Calculated properties

La<sub>6</sub>SiGe<sub>2</sub>Se<sub>3</sub> [#2], P<sub>Ge</sub>, substituted fraction x = 1/6
functional: DFT (r2SCAN)
substitution energy: -2.08 eV

intermetallic NbRhPtCu [#119], Pd<sub>Rh</sub>, substituted fraction x = 1/8
functional: DFT (PBEsol)
density of states within about 0.4 eV of the Fermi level: 0.425 states/eV per atom